1. C12H12AgN3O3S (P-1): r²SCAN+rVV10 mean electron mass 6.50 electron masses
2. cesium yttrium plutonium selenide (Cs$_{3}$Y$_{2}$PuSe$_{6}$) (C2/m, no. 12): r²SCAN+rVV10 mean electron mass 16.00 electron masses
3. rubidium lead titanium oxide (Rb$_{2}$Pb$_{2}$Ti$_{2}$O$_{7}$) (P-3m1, no. 164): DFT-r2SCAN mean electron mass 0.75 electron masses
4. Rb$_{2}$(H$_{3}$PO$_{4}$)(SeO$_{4}$) (Pc, no. 7): DFT-r2SCAN mean electron mass 0.70 electron masses
5. SeS (selenium monosulfide) (P2$_{1}$2$_{1}$2$_{1}$, no. 19): r²SCAN+rVV10 mean electron mass 1.00 electron masses
6. Rb$_{2}$Tl$_{2}$Se$_{2}$S (C2/m, no. 12): r²SCAN+rVV10 mean electron mass 0.30 electron masses
7. cesium potassium thallium bromide (Cs$_{3}$K$_{2}$TlBr$_{6}$) (C2/m, no. 12): r²SCAN+rVV10 mean electron mass 0.74 electron masses
8. ordered Rb$_{1.5}$Li$_{0.5}$Se (Ibam, no. 72): r²SCAN+rVV10 mean electron mass 0.32 electron masses